Eliashberg theory (on r2SCAN's linear response, with PBEsol's spin-orbit correction) run on Sc4Sb3Te in #65 finished: thermodynamic critical field Hc at 0 K = 0 mT
derived from Eliashberg theory (on r2SCAN's linear response, with PBEsol's spin-orbit correction) run on BiCa in #194 finished: thermodynamic critical field Hc at 0 K = 0 mT
derived from Eliashberg theory (on r2SCAN's linear response, with PBEsol's spin-orbit correction) run on Al3AuLa in #107 finished: thermodynamic critical field Hc at 0 K = 0 mT
derived from Eliashberg theory (on r2SCAN's linear response, with PBEsol's spin-orbit correction) run on Sc2SbS in #62 finished: thermodynamic critical field Hc at 0 K = 0 mT
derived from Eliashberg theory (on r2SCAN's linear response, with PBEsol's spin-orbit correction) run on Sn3Zr5N in #193 finished: thermodynamic critical field Hc at 0 K = 5 mT
derived from Eliashberg theory (on r2SCAN's linear response, with PBEsol's spin-orbit correction) run on Hf2AsTe2 in #166 finished: thermodynamic critical field Hc at 0 K = 1 mT
derived from Eliashberg theory (on r2SCAN's linear response, with PBEsol's spin-orbit correction) run on IrTe2 in #164 finished: thermodynamic critical field Hc at 0 K = 46 mT
Eliashberg theory (on r2SCAN's linear response, with PBEsol's spin-orbit correction) run on CuMg2Ac in #63 finished: thermodynamic critical field Hc at 0 K = 0 mT